CuHo₂KSe₄ in Cmcm was studied in r²SCAN+rVV10 (remark: without LO-TO splitting), where its top optical phonon equals 215 cm⁻¹.
Electrons in the conduction band of spinel ZnLi₂Cl₄ was studied in r²SCAN with spin–orbit coupling, where its Seebeck coefficient at 900 K (doping 1e+18 per cm³) equals -563 μV/K, its Seebeck coefficient at 900 K (doping 1e+19 per cm³) equals -367 μV/K and its Seebeck coefficient at 900 K (doping 1e+20 per cm³) equals -190 μV/K.